{"formula": "rhombohedral Bi₂RuAlO₆", "sg": "#146", "case": "on the lattice of Bi2RuFeO6", "xc": "DFT (PBEsol)", "mean nearest-neighbour distance [Å]": 2.048, "⟨d_NN⟩ (Al site, 6-fold coordination) [Å]": 1.952}
{"formula": "PbSnO₂", "case": "sheet, +1.6% biaxial strain in its plane", "xc": "PBE0@PBE", "IP [eV]": 5.62}
{"formula": "aluminum nitride (AlN)", "xc": "DFT (PBE)", "lattice parameter along the a axis [Å]": 3.129, "c lattice constant [Å]": 5.016, "D_calc [g/cc]": 3.201, "mean nearest-neighbour distance [Å]": 1.902, "experiment": "a = 3.11, c = 4.975 Å (hcp), density 3.26 g/cm³ (wurtzite, 300 K)"}
{"formula": "rhombohedral HgZnSSe", "sg": "#160", "xc": "DFT (PBE)", "heat of formation [eV per atom]": -0.46}
{"formula": "monoclinic Co₂AgCu₃", "sg": "#6", "case": "on the lattice of Pt2AgCu3", "xc": "DFT (PBEsol)", "total magnetic moment per atom [μB per atom]": 0.56}
{"formula": "1T-titanium ditelluride", "sg": "#164", "xc": "PBE+D3(BJ)", "lattice parameter along the a axis [Å]": 3.699, "c lattice constant [Å]": 6.379, "D_calc [g/cc]": 6.660, "mean nearest-neighbour distance [Å]": 2.748, "minimum distance from Te to its nearest neighbors [Å]": 2.748, "first-shell Te bond distance (max.) [Å]": 2.748, "experiment": "a = 3.79, c = 6.45 Å (CdI2 type), density 6.24 g/cm³"}
{"formula": "rhombohedral Mn₃Pd₅Sn₂", "sg": "#166", "xc": "DFT (PBE)", "heat of formation [eV per atom]": -0.34}
{"formula": "monoclinic HfZrTi₂S₈", "sg": "#6", "case": "-1.2% biaxial strain in the (001) plane", "xc": "DFT (PBEsol)", "reciprocal of the direction-averaged inverse hole effective mass [m₀]": 0.421, "E(ε) − E(0) [meV atom⁻¹]": 2.363, "average in-plane stress (tensile positive) [GPa]": -1.738}